According to r2SCAN, rhombohedral YWN3(11-20) [R3c, No. 161] has a surface formation energy of 1.48 J/m².